Calculated properties

InGaZnO4 (P2/m), interstitial Ga, Ga and Zn ordered in rows, charge +1, on the In site with 6 O at 2.15 to 2.21 Å, atom: O with 2 Ga at 2.01 Å, 1 In at 2.10 Å and 2 Zn at 2.20 to 2.45 Å, 2.1 Å from the defect
functional: HSE06 ΔSCF on r2SCAN geometries
remark: such values missed their lab check; metastable, as the same atoms form a lower defect
O 1s XPS chemical shift vs. the equivalent site in the defect-free crystal: 0.76 eV
O 1s BE shift referenced to the mean over O sites in the pristine host: 1.04 eV